With DFT-r2SCAN, we obtain for Y4Ni2Ge4Bi in C2/m an average QTAIM atomic volume of Y of 16.2 Å^3, an average QTAIM atomic volume of Ni of 15.6 Å^3, an average QTAIM atomic volume of Ge of 23.9 Å^3 and an average QTAIM atomic volume of Bi of 33.3 Å^3.
With r²SCAN+rVV10, we obtain for MgInBi2 in P4/mmm an interband ε_2 at 3 eV of 15 and an interband ε_2 at 5 eV of 3.8.
With DFT-r2SCAN, we obtain for Sr2Ag7Al3 in P2/m a plasma frequency ω_p of 5.42 eV, a √⟨v_F²⟩ of 7.53 ×10⁵ m/s, a ρλ of 13.7 ×10⁻¹⁶ Ω m², a lowest Drude plasma frequency of 4.29 eV, a maximum Drude plasma frequency of 6.09 eV and a product of bulk resistivity and mean free path (ρ_0λ) along the optimal axis of 11.5 ×10⁻¹⁶ Ω m².
Calculations on La2AgAl7 in P4mm with DFT-r2SCAN yield a number of electrons in occupied 5d states per La atom of 2.3, an occupied La 5d band center relative to the Fermi level of -2.43 eV, a number of electrons in occupied 4f states per La atom of 0.2, an occupied La 4f band center relative to the Fermi level of -1.60 eV, a number of electrons in occupied 4d states per Ag atom of 9.7 and an occupied Ag 4d band center relative to the Fermi level of -6.05 eV.